| Formula | Case | Method | Remark | Total spin population on the Ga atoms [electrons] | Total spin population on the K atoms [electrons] | Total spin population on the O atoms [electrons] |
|---|---|---|---|---|---|---|
| monoclinic gallia | potassium substitutional on gallium, defect charge +1, S = 3/2, Ga position (4 × O, d_avg = 1.84 Å), ~C1 point symmetry | r2SCAN on HSE06 geometries | a lower, rearranged state exists | -0.06 | 0.05 | 3.01 |